cubic Ba6O8Ti (Fm-3m, no. 225) by DFT-PBEsol (remark: doubtful: two programs disagree under PBEsol) → C11 148.0 GPa
rhombohedral LiO2Sc (R-3m, no. 166) by DFT (r2SCAN) (remark: doubtful: the cell is unstable against strain in DFT) → C11 234.3 GPa, C12 64.47 GPa, C13 46.67 GPa, C33 300.1 GPa, C44 -13.89 GPa
NpP (Fm-3m) by DFT (r2SCAN) (remark: doubtful) → C11 211.0 GPa, C12 101.8 GPa, C44 -14.60 GPa
Ag5HF4 (R-3m) by PET-MAD-S 1.6 (machine-learned potential) → C11 72.14 GPa, C12 59.33 GPa, C13 82.23 GPa, C33 151.4 GPa, C44 5.28 GPa
cubic LaN2 (Fm-3m, no. 225) by DFT (LDA) (remark: doubtful: the cell is unstable against strain in DFT) → C11 26.36 GPa, C12 160.0 GPa, C44 23.94 GPa
tetragonal CdFe2Ti (P4/mmm, no. 123) by SevenNet-0 (machine-learned potential) (remark: doubtful: it relaxed to a cell whose proportions differ from the given one's by over 8%) → C11 115.4 GPa, C12 96.72 GPa, C13 82.13 GPa, C33 123.1 GPa, C44 44.40 GPa
rhombohedral N3ScW (R3c, no. 161), constrained to the YWN3 lattice by PET-OMat-S (machine-learned potential) → C11 264.5 GPa, C12 101.7 GPa, C13 55.93 GPa, C33 185.3 GPa, C44 -30.43 GPa
SnHgZn2S4 (I-42m) by MACE-MPA-0 (machine-learned potential) → C11 55.34 GPa, C12 40.36 GPa, C13 42.40 GPa, C33 70.85 GPa, C44 -20.26 GPa
hexagonal Ga2GeO6Zn (P-6m2, no. 187) by MACE-MPA-0 (machine-learned potential) → C11 212.4 GPa, C12 218.1 GPa, C13 52.47 GPa, C33 69.90 GPa, C44 43.13 GPa
hexagonal Ag2SbY (P6_3/mmc, no. 194) by PET-OMat-S (machine-learned potential) → C11 85.89 GPa, C12 106.7 GPa, C13 39.79 GPa, C33 108.2 GPa, C44 26.58 GPa
FeCoIn (I4mm) by SevenNet-0 (machine-learned potential) (remark: doubtful: it relaxed to a cell whose proportions differ from the given one's by over 8%) → C11 126.7 GPa, C12 129.4 GPa, C13 109.1 GPa, C33 193.0 GPa, C44 43.89 GPa
tetragonal Ga2Ir3Ti (P4/mmm, no. 123), at a pressure of 5 GPa by DFT (r2SCAN) (remark: doubtful) → C11 458.1 GPa, C12 143.0 GPa